Ga2AlPAs2 (space group P3m1), +1.5% biaxial strain in the (11-20) plane / r²SCAN / harmonic average of the effective mass of holes over crystal directions: 0.174 m_e / E_strain: 5.213 meV/atom / half-trace of the in-plane stress tensor (compression negative): 2.489 GPa
TaVO₅ (space group P2₁/m), +1% axial strain along [100] at fixed cross-section / GGA-PBE / harmonic average of the effective mass of holes over crystal directions: 2.485 m_e
ScGaO₃ (space group C2/m) / GGA-PBE (remark: doubtful) / harmonic average of the effective mass of holes over crystal directions: 1.390 m_e
sodium molybdate (space group Fd3̄m) / rev-vdW-DF2 / harmonic average of the effective mass of holes over crystal directions: 6.030 m_e
Ga3AlP3As (space group Cm), +3% biaxial strain in the (001) plane, other dimensions held / PBE+D3 / harmonic average of the effective mass of holes over crystal directions: 0.174 m_e / E_strain: 20.61 meV/atom / half-trace of the in-plane stress tensor (compression negative): 4.851 GPa
Ba2ZrSnO6 (space group Fm-3m), on the lattice of Ba2TiSnO6 / mBJ (remark: doubtful) / harmonic average of the effective mass of holes over crystal directions: 1.259 m_e
ordered Sn₀.₁₂₅Si₀.₈₇₅C (space group Pm) / r²SCAN / harmonic average of the effective mass of holes over crystal directions: 0.661 m_e
PTO (space group P4mm) / GGA-PBEsol / harmonic average of the effective mass of holes over crystal directions: 0.467 m_e